Relaxed structures from a DFT study of a free-standing (001) film of 6 cation layers cut from tetragonal (P42/nmc) ZrO2; indexed on a 3.6 × 3.6 × 5.2 Å cell, with 3 H2O taken up on each face per 26 Å² cell

They can include metastable forms, forms that only their symmetry keeps from distorting, and reference structures, such as a clean host or a free molecule. Many lattices were held, and may come from another functional. Learned potentials proposed many of the starting structures, and made any amorphous part.

A film (12 H, 30 O and 12 Zr atoms), relaxed in r2SCAN+rVV10:
54
Lattice="5.0837 0 0 0 5.0837 0 0 0 35.6" pbc="T T F"
H 4.477 0.494 7.001
O 4.464 5.014 7.78
H 2.849 4.16 8.375
H 4.295 0.556 8.531
H 1.284 4.284 8.483
O 2.068 3.869 8.889
H 2.84 2.032 9.552
O 3.475 1.38 9.883
O 0.884 0.796 10.207
H 4.903 4.606 10.278
O 4.243 3.884 10.44
Zr 2.389 4.928 11.081
Zr 4.954 2.11 11.36
O 1.675 3.171 11.791
O 3.685 0.764 12.445
O 1.15 0.844 12.753
O 4.201 3.185 13.134
Zr 2.415 2.198 13.716
Zr 4.916 4.884 14.033
O 1.634 3.852 14.57
O 3.643 1.168 15.07
O 1.102 1.142 15.364
O 4.152 3.85 15.764
Zr 2.376 4.866 16.372
Zr 4.908 2.192 16.67
O 1.568 3.211 17.242
O 3.656 0.844 17.698
O 1.12 0.793 17.998
O 4.014 3.321 18.377
Zr 2.399 2.151 18.994
Zr 4.913 4.888 19.329
O 1.223 3.482 19.932
O 3.845 1.336 20.328
O 1.329 0.995 20.653
O 4.049 4.028 21.121
Zr 0.237 2.488 21.641
Zr 2.763 0.237 22.017
O 1.519 3.763 22.565
O 3.832 1.783 22.956
O 1.258 1.35 23.309
O 3.541 4.533 23.946
Zr 2.365 2.89 24.353
Zr 5.016 0.589 24.692
O 0.967 4.035 25.215
H 4.782 3.018 25.491
O 4.063 2.327 25.551
O 1.534 1.549 25.944
H 2.151 0.878 26.266
O 4.139 0.058 26.88
H 0.865 2.528 27.228
H 4.612 4.383 27.301
H 4.353 0.858 27.383
O 0.39 2.943 27.994
H 1.095 3.191 28.599

A film (12 H, 30 O and 12 Zr atoms), relaxed in r2SCAN+rVV10:
54
Lattice="5.0837 0 0 0 5.0837 0 0 0 35" pbc="T T F"
H 4.971 0.544 7.017
O 0.774 0.565 7.386
H 1.62 4.363 8.09
H 0.67 0.89 8.319
H 3.083 3.886 8.492
O 2.153 3.859 8.759
H 2.826 2.041 9.371
O 3.484 1.432 9.73
O 0.913 0.867 9.981
H 4.926 4.674 10.017
O 4.285 3.941 10.202
Zr 2.414 4.979 10.874
Zr 4.961 2.166 11.158
O 1.691 3.224 11.603
O 3.707 0.8 12.252
O 1.166 0.889 12.529
O 4.215 3.231 12.917
Zr 2.426 2.243 13.503
Zr 4.934 4.932 13.824
O 1.653 3.899 14.363
O 3.661 1.217 14.864
O 1.121 1.19 15.144
O 4.172 3.897 15.551
Zr 2.393 4.911 16.158
Zr 4.924 2.236 16.458
O 1.588 3.255 17.032
O 3.673 0.882 17.488
O 1.136 0.836 17.778
O 4.038 3.356 18.162
Zr 2.416 2.192 18.78
Zr 4.931 4.929 19.114
O 1.244 3.525 19.727
O 3.861 1.371 20.116
O 1.344 1.035 20.43
O 4.05 4.054 20.891
Zr 0.251 2.527 21.421
Zr 2.776 0.265 21.802
O 1.505 3.819 22.374
O 3.844 1.812 22.745
O 1.272 1.396 23.068
O 3.586 4.544 23.7
Zr 2.39 2.915 24.131
Zr 5.041 0.63 24.464
O 1.012 4.08 25.044
O 4.092 2.369 25.339
H 4.817 3.05 25.318
O 1.564 1.565 25.67
H 2.155 0.877 26.001
O 4.03 0.136 26.577
H 1.156 3.805 26.775
H 4.069 1.031 26.941
H 4.575 4.628 27.163
O 0.865 3.829 27.718
H 0.882 2.905 27.982
